Ni3AuIn2 (I4mm), (100) surface, 5.8 Å film by r²SCAN → electronic density of states near the Fermi level (within about 0.2 eV) 0.834 states/eV per atom
ZrSnSe4 (P2/m), sheet, 2 layers by LDA (VWN) → electronic density of states near the Fermi level (within about 0.2 eV) 0.252 states/eV per atom
Ge2C3 (R3m), sheet, 2 layers by rev-vdW-DF2 → electronic density of states near the Fermi level (within about 0.2 eV) 0.128 states/eV per atom
CsCuCl2Br (Cmcm), (100) surface, 14.5 Å film by r²SCAN → electronic density of states near the Fermi level (within about 0.2 eV) 0.383 states/eV per atom, DOS spin polarization near E_F -99.09 %, highest spin moment of any atom 0.604 μ_B
CuSnO2 (P4mm), sheet, 2 layers by PBE+D3 (remark: doubtful) → electronic density of states near the Fermi level (within about 0.2 eV) 0.324 states/eV per atom
LuLa, (11-20) film, about 11 Å thick by GGA-PBE → electronic density of states near the Fermi level (within about 0.2 eV) 1.705 states/eV per atom
ordered CoGa0.5Al0.5 (P4/mmm), (110) surface, 4.1 Å film by GGA-PBE → electronic density of states near the Fermi level (within about 0.2 eV) 1.607 states/eV per atom
MnCoPdNi (Pmm2), (110) surface, 6.3 Å film by BLYP → electronic density of states near the Fermi level (within about 0.2 eV) 0.894 states/eV per atom, DOS spin polarization near E_F -65.85 %, highest spin moment of any atom 3.762 μ_B
TaN (P-62m), (10-10) surface, 6.0 Å film by GGA-PBEsol → electronic density of states near the Fermi level (within about 0.2 eV) 0.544 states/eV per atom
KNi2Se2 (I4/mmm), (100) surface, 3.9 Å film by GGA-PBEsol → electronic density of states near the Fermi level (within about 0.2 eV) 0.785 states/eV per atom
ordered Hf0.75Ti0.25C (P4/mmm), (110) surface, 9.1 Å film by GGA-PBEsol → electronic density of states near the Fermi level (within about 0.2 eV) 0.176 states/eV per atom
Ni3Al4 (C2/m), (001) surface, 4.5 Å film by AM05 → electronic density of states near the Fermi level (within about 0.2 eV) 0.607 states/eV per atom